Computed values

1. HfZrO₂STe (space group P2₁, no. 4): B3LYP (remark: doubtful: it includes the strain energy of another functional's geometry) mixing energy relative to Zr₂O₂STe and Hf₂O₂STe in the P21 structure 0.897 meV per atom